Si-H bond cleavage in Si(GeH3)3-H (SiGe cluster model) by aqueous OH⁻, 3 additional explicit H₂O, etchant at 1 mol L⁻¹, associative reaction path / LC-ωPBE-D3(BJ)/SMD//B3LYP-D4 (remark: this method missed its lab check) / Gibbs free energy of association of the separated reactants into the reactant complex at 25 °C 32.0 kJ mol⁻¹ / ΔG_TS1 relative to the sum of the isolated reactants (Si–O bond making, T = 25 °C) 63.0 kJ mol⁻¹ / relative Gibbs energy of intermediate 1 (adduct, 25 °C, separated reactants = 0) 43.5 kJ mol⁻¹ / Gibbs free energy of TS2 (Si–H bond cleavage) relative to the separated reactants at 25 °C 87.1 kJ mol⁻¹ / ΔG(IM2) relative to isolated reactants (bond cleaved, new group on central atom, T = 25 °C) 70.1 kJ mol⁻¹ / relative Gibbs energy of the post-reaction complex (25 °C, separated reactants as zero) -51.1 kJ mol⁻¹
the gas-phase ligand exchange IrF6 + Zn(C2H5)2 → Ir(C2H5)F5 + Zn(C2H5)F / ωB97M-V on a saddle from the learned potential OrbMol-v2 (remark: not checked against measurements; DFT didn't confirm this saddle; strong spin-orbit coupling is left out) / transition-state electronic energy relative to the separated reactants (quartet path, step 1 of 2) -183.1 kJ/mol
α-Al2O3 (R-3c), N on O's site next to N on O's site, charge -1, spin 1/2, about C1 symmetry, nucleus: O with 4 Al at 1.86 to 1.99 Å, 2.74 Å from the atom with the most spin / PBEsol on HSE06 geometries / ¹⁷O isotropic hyperfine coupling constant -8.88 MHz / oxygen-17 anisotropic hyperfine constant b, defined by A∥ = a + 2b -4.26 MHz / eQV_zz/h at the ¹⁷O nucleus 2.23 MHz / net spin within the atom's Voronoi cell 0.027 electrons
dissociation of adsorbed CHCO into adsorbed CHC and O on Ni(111) / RPBE//rev-vdW-DF2 (remark: not checked against measurements) / ΔrE for separately adsorbed species 0.10 eV
a-Si3N4 surface bearing 4.3 NH2 groups and 4.3 NH groups per nm², reaction [C6H5S]* + MoO2Cl2 → Cl* + [C6H5S]MoO2Cl at a full inhibitor layer of benzenethiol (bound by PhSH + NH2* → C6H5S* + NH3; 3.4 per nm²), lateral cell area 1.16 nm², under 10 Pa of gas / transition-state theory on HSE06-D3(BJ)//r2SCAN+rVV10 (remark: not checked against measurements; its edge-sharing tetrahedra may be unusually reactive; one patch of a glass that a learned potential made; the slab has a lower form; with estimated vibrations) / log10 of the net rate per site in s⁻¹ at 250 °C, ignoring competing reactions -10.8 / log10 of the net rate per site in s⁻¹ at 400 °C, ignoring competing reactions -8.7 / log10 of the net rate per site in s⁻¹ at 550 °C, ignoring competing reactions -7.3
unsupported (210) nanosheet of 19 cation layers taken from cubic rock-salt MgO (Fm-3m), bare surfaces / r2SCAN+rVV10 (remark: not checked against measurements) / cation-plane spacing d(1–2), numbered from the outermost plane, mean of top and bottom 0.956 Å / cation-plane spacing d(2–3), numbered from the outermost plane, mean of top and bottom 0.731 Å / cation-plane spacing d(3–4), numbered from the outermost plane, mean of top and bottom 1.084 Å / cation-plane spacing d(4–5), numbered from the outermost plane, mean of top and bottom 0.909 Å / cation-plane spacing d(5–6), numbered from the outermost plane, mean of top and bottom 0.929 Å / cation-plane spacing d(6–7), numbered from the outermost plane, mean of top and bottom 0.943 Å
step Si2H6* + F* → SiH3SiH2* + HF* on Ir(111) with a preadsorbed F coverage of 7.8 nm⁻², supercell area of 1.03 nm² / optB88-vdW//rev-vdW-DF2 (remark: the same calculation in rev-vdW-DF2 missed its lab check on clean surfaces' barriers; an adsorbed state may be short-lived; only a state on top of the layer, and a chemisorbed one may have been missed; it may split as it lands; only an estimate, as no saddle converged; a reactant or product has no intact minimum; the top lies below the separated reactants or products) / activation energy relative to the separately adsorbed reactants -0.66 eV
hydroxylated β-Ga2O3(010), with 5.8 terminal OH and 5.8 bridging OH per nm², band of the O-H stretch of hydrogen-bonded OH bonded to two Ga (the 3rd highest in wavenumber of 4 such; 2 modes per cell), 1.4 nm² cell / rev-vdW-DF2 (remark: not checked against measurements) / out-of-plane IR intensity per cell 120 km/mol
amorphous SiO2 with 4.1 OH groups/nm², C atom (bonded to 3 H and In; C-In 2.18 Å; one of 2 alike) of intact adsorbed InMe3, at a coverage of 0.69/nm² / HSE06 ΔSCF on r2SCAN+rVV10 geometries (remark: not checked against measurements; one small patch, and a learned potential made the glass; the surface is metastable, as it has a lower form) / shift in carbon 1s binding energy from that of carbon bonded to 3 H and In in trimethylindium vapour -0.34 eV
MoO* → Mo* + O* on Si-terminated Mo5Si3(110) / rev-vdW-DF2 (remark: the saddle has no imaginary mode on a rigid slab) / length of the breaking Mo-O bond in the transition state 3.71 Å / net charge on the adsorbate at the saddle point (Bader partitioning) -0.94 e / zero-point energy correction to the forward activation energy -0.02 eV
a single Ru adatom at an A step (with a square microfacet) of Rh(111) / r2SCAN+rVV10 (remark: this method missed its lab check on metal adatoms; functionals disagree on its spin; the slab's magnetism may be an artefact) / adatom binding energy at the foot of the step, relative to the free atom (negative if bound) -5.868 eV
m-phase HfO2 (P21/c) containing indium at 12.5% and tantalum at 12.5% of all cations, zero pressure, one Hf24In4Ta4O64 SQS / HSE06 on r2SCAN+rVV10 geometries (remark: not checked against measurements) / calculated bandgap (counting any defect levels) 5.01 eV
SiI3N(C(CH3)(NCH3))(CH3)* → Me-amd* + SiI3* on Si-terminated RhSi(011) (MnP-type, b < a < c), Me-amd: N,N'-dimethylacetamidinate / optB88-vdW//rev-vdW-DF2 (remark: the same calculation in rev-vdW-DF2 missed its lab check; a lower, chelated state may have been missed; only an estimate, as no saddle converged; a reactant or product has no intact minimum; further bonds break past the saddle) / intrinsic activation energy of the surface step, from the adsorbed reactant 0.48 eV
gas-phase dissociation SnH3(OSiMe3) → SnH2(OSiMe3) + H / ωB97M-V//ωB97X-D3(BJ) (remark: not checked against measurements) / bond dissociation energy D_0 3.15 eV
Ru(acac)2(CO) adsorbed on Ru(10-15), acac: acetylacetonate / r2SCAN+rVV10//rev-vdW-DF2 (remark: the same calculation in rev-vdW-DF2 missed its lab check) / E_f (vs. Ru(s), CH4(g), H2O(g), H2(g)) 8.81 eV
Pca2₁ Hf0.5Zr0.5O2 with 6.25% Mg on cation sites, compensated by vacancies on 3.12% of O sites, film orientation (001), +2% biaxial strain, Hf15Zr15Mg2O62 simulation cell, one quasi-random structure / LDA (remark: not checked against measurements) / mean static k value at fixed strain 24.6 / out-of-plane static relative permittivity of the film, strain-clamped 25.9 / average ion-clamped dielectric constant ε∞ 5.16 / clamped static relative permittivity along a (long axis) 21.1 / low-frequency dielectric constant along [010], clamped cell 26.7 / static dielectric tensor component ε33 at fixed strain, with 3 along the polar axis c 25.9